Calculated properties

BaB2S [P4/nmm]; r²SCAN+rVV10; energy of formation: -1.24 eV/atom
orthorhombic lanthanum tungsten oxide (La2WO6) [Ccce, no. 68], (111) face; r2SCAN; surface energy: 0.74 J/m2
β-mercuric chromate; r²SCAN+U; energy of formation: -1.25 eV/atom
monoclinic CaNi9Rh3Ge2As5 [Pm, no. 6], temperature: 900, phases: crystal; r2SCAN; volume of the crystal at 900 K, by ab initio dynamics: 14.67 Å³ per atom
C15b Laves phase CaMgNi4; r2SCAN; net moment: 0.23 μB/atom
orthorhombic thallium tantalum oxide (Tl2Ta2O7) [Imma, no. 74]; HSE06; calculated band gap: 0.59 eV
orthorhombic zinc tantalate; HSE06; calculated least direct gap: 4.78 eV; density: 8.50 g/cm³; energy above competing phases: -5 meV/atom; vs measured: band gap 4.36 eV
tetragonal magnesium cadmium beryllium telluride (MgCdBe2Te4) [I-42m, no. 121]; r2SCAN; bulk modulus: 47 GPa
tetragonal SrCa3Y2Hf8Cu3Te6 [I4/mmm, no. 139], compare: mixture; RPBE; volume in RPBE: 26.78 Å³ per atom; formation energy in RPBE: -0.824 eV per atom
orthorhombic MgGa2SeS3 [Pnma, no. 62], P at the S position (P_S); the study of a defect (r²SCAN, against HSE06's band edges); defect's formation energy in mid-gap, under the growth that favours it: 1.12 eV
tetragonal cadmium titanium telluride (Cd14TiTe16) [P-42m, no. 111]; r2SCAN; shear modulus: 13 GPa; Young's modulus: 34 GPa
orthorhombic calcium yttrium oxide (CaY2O4) [Cmcm, no. 63]; PBEsol; net moment: 0.00 μB/atom
monoclinic Ac2MgSiN4 [P2_1/m, no. 11], (10-1) face; r²SCAN+rVV10; semilocal ionisation energy: 2.77 eV; semilocal electron affinity: 1.17 eV
Ag4AuRu3(SO4)8 [P-1]; r2SCAN; energy of formation: -1.10 eV/atom
Ag2Hg4Cd2In2TeS9 [C2]; r²SCAN+rVV10; energy of formation: -0.44 eV/atom
tetragonal tantalum tin selenide (Ta12SnSe3) [P4mm, no. 99]; r²SCAN+rVV10; energy of formation: -0.29 eV/atom